r²SCAN ΔSCF on r²SCAN+rVV10 geometries run on clean (001) face of HfO2 in the monoclinic phase, surface Hf atom (bonded to 6 O and H; 1.0 Å below the adsorbate-free surface's top heavy atom) beside reacted SiH4 (split into SiH3 (on Hf and O) and H (on Hf)), areal coverage of 0.95 per square nanometer (remark: its lab check passed, but had no case like this; the surface is metastable, as it has a lower form; its calibration, in a metal, may not carry over; other products may be lower; less sure for a transition metal in a compound) finished: E_B(Hf 4f7/2) (adsorbate-free surface E_vac = 0, calibrated to one experimental line) = 21.90 eV